When silicon incorporated on the germanium sublattice (site 8 of 9) in ordered Sn$_{0.1}$Ge$_{0.9}$ (Cm, monoclinic) (sublattice concentration 1/27) is calculated with DFT-PBEsol, the ΔE$_{sub}$ is 0.09 eV.

When antimony incorporated on the zirconium sublattice in Zr$_2$GeSiO$_8$ (P$\bar{4}$m2, tetragonal) (sublattice concentration 1/4) is calculated with PET-OMat-S (machine-learned potential), the ΔE$_{sub}$ is 7.50 eV.

When P substituting for Te in zinc-blende CdTe (F-43m) (1 in 16) is calculated with DFT-PBE, the ΔE$_{sub}$ is 1.46 eV.

When selenium incorporated on the sulfur sublattice (next to 1 Mo and 2 Ta) in TaMoS$_4$ (Pmmn, orthorhombic) (sublattice concentration 1/16) is calculated with PET-OMAD-S (machine-learned potential) (remark: doubtful: it includes the strain energy of another functional's geometry), the ΔE$_{sub}$ is 0.48 eV.